Computed values

formula & system & theory & remark & result \\
\hline
reaction Si(NH2)3-SiH3 + OH⁻ in water that cleaves the Si-Si bond (cluster model of Si-rich nitride) & 3 further explicit waters, etchant at 1 mol/L, associative path & ωB97M-V/C-PCM//B3LYP-D4 & this method missed its lab check; the change with temperature is unreliable & log10 of the Eyring rate per bond in s⁻¹ (80 °C, 1 mol/L of etchant) 2.5 \\
solution-phase oxidation by ClO⁻ of the Ge–Si linkage in Ge(SiH3)3–SiH3 (a cluster mimicking SiGe, with water as solvent) & 3 further explicit waters, etchant at 1 mol/L, multistep oxidation & PBE0-D3(BJ)/SMD//B3LYP-D4 & this method missed its lab check; the change with temperature is unreliable; only the oxidant's O transfer was searched, and its Cl transfer may be much faster; ωB97M-V's barriers for Ge and SiGe are far above those from measured etch rates & log10 of the Eyring rate per bond in s⁻¹ (80 °C, 1 mol/L of etchant) 3.7 \\
SiF3–OSi(OH)3 + H2O (aqueous Si–O cleavage assisted by HF, SiO2 cluster model) & 3 further explicit waters, etchant at 1 mol/L, associative path & r2SCAN-D4/SMD//B3LYP-D4 & this method missed its lab check; the change with temperature is unreliable; another of the molecules may react from a side branch more easily & log10 of the Eyring rate per bond in s⁻¹ (80 °C, 1 mol/L of etchant) 6.7 \\
wet-etch step in which water, helped by H3PO4, breaks the Si-Si bond of SiH(OH)-Si on an edge of a ten-atom silicon cluster terminated by H (cluster model of the (100) Si face) & 3 further explicit waters, etchant at 1 mol/L, associative path & PBE0-D3(BJ)/SMD//B3LYP-D4 & this method missed its lab check; the change with temperature is unreliable & log10 of the Eyring rate per bond in s⁻¹ (80 °C, 1 mol/L of etchant) -2.9; log10 of the Eyring rate per bond in s⁻¹ (160 °C, 1 mol/L of etchant) -2.1 \\
HO2⁻-mediated Si–H bond oxidation of the Si model cluster Si(SiH3)3–H in water & no further explicit waters, etchant at 1 mol/L, multistep oxidation & ωB97M-V/C-PCM//B3LYP-D4 & this method missed its lab check; the change with temperature is unreliable; B3LYP-D4 and ωB97M-V disagree, so the saddle may be misplaced; probably too high, as this functional overestimates saddles with a long O-O bond; with so few waters the barrier may be far off & log10 of the Eyring rate per bond in s⁻¹ (80 °C, 1 mol/L of etchant) 1.0 \\
reaction Si(NH2)3-SiH3 + HF2⁻ in water that cleaves the Si-Si bond (cluster model of Si-rich nitride) & 3 further explicit waters, etchant at 1 mol/L, associative path & LC-ωPBE-D3(BJ)/SMD//B3LYP-D4 & this method missed its lab check; the change with temperature is unreliable; probably overstates the barrier, as another protonated group would leave first; a lower path may exist & log10 of the Eyring rate per bond in s⁻¹ (80 °C, 1 mol/L of etchant) 2.2 \\
the aqueous oxidation of the Si-Ge bond of Si(GeH3)(OH)F-GeH3 (a cluster model of SiGe) by H2O2 & 3 further explicit waters, etchant at 1 mol/L, multistep oxidation & ωB97M-V/C-PCM//B3LYP-D4 & this method missed its lab check; the change with temperature is unreliable; ωB97M-V's barriers for Ge and SiGe are far above those from measured etch rates & log10 of the Eyring rate per bond in s⁻¹ (80 °C, 1 mol/L of etchant) -1.2 \\
water-induced Sn–O bond scission in aqueous Sn(OH)3-OSn(OH)3 (a molecular model of SnO2) & 6 further explicit waters, in pure water, hydrolysis & ωB97M-V/C-PCM//B3LYP-D4 & this method missed its lab check; the change with temperature is unreliable; a structure keeps a stray imaginary mode; the metal has fewer neighbors than in many solids, so may react far more easily than its film; the metal may hold too few waters; ωB97M-V's barriers on metals are below measured ones; forms with a further bridge, which can be much lower, were left out & log10 of the Eyring rate per bond in s⁻¹ (80 °C, in pure water) 4.5; log10 of the Eyring rate per bond in s⁻¹ (160 °C, in pure water) 5.9 \\
the aqueous oxidation of the Si-Ge bond of Si(OH)3-Ge(GeH3)3 (a cluster model of SiGe) by peracetic acid & 3 further explicit waters, etchant at 1 mol/L, multistep oxidation & PBE0-D3(BJ)/SMD//B3LYP-D4 & this method missed its lab check; the change with temperature is unreliable; ωB97M-V's barriers for Ge and SiGe are far above those from measured etch rates & log10 of the Eyring rate per bond in s⁻¹ (80 °C, 1 mol/L of etchant) 1.2 \\
Si-N bond breaking by H2O (aqueous, Si3N4 cluster model Si(NH2)3-NH2) & 2 further explicit waters, in pure water, associative path & r2SCAN-D4/SMD//B3LYP-D4 & this method missed its lab check; the change with temperature is unreliable; ωB97M-V's Si-N barriers are far below those from measured etch rates & log10 of the Eyring rate per bond in s⁻¹ (80 °C, in pure water) 1.5; log10 of the Eyring rate per bond in s⁻¹ (160 °C, in pure water) 2.1 \\
F⁻ attack on a Si(OH)2F-GeH3 cluster representing SiGe with Si–Ge bond rupture in aqueous medium & 3 further explicit waters, etchant at 1 mol/L, associative path & PBE0-D3(BJ)/SMD//B3LYP-D4 & this method missed its lab check; the change with temperature is unreliable; ωB97M-V's barriers for Ge and SiGe are far above those from measured etch rates & log10 of the Eyring rate per bond in s⁻¹ (80 °C, 1 mol/L of etchant) 5.8 \\
aqueous Si-Ge scission with OH⁻ as the etching species (Si(GeH3)(OH)2-GeH3 cluster for SiGe) & 2 further explicit waters, etchant at 1 mol/L, associative path & LC-ωPBE-D3(BJ)/SMD//B3LYP-D4 & this method missed its lab check; the change with temperature is unreliable; ωB97M-V's barriers for Ge and SiGe are far above those from measured etch rates & log10 of the Eyring rate per bond in s⁻¹ (80 °C, 1 mol/L of etchant) 4.8 \\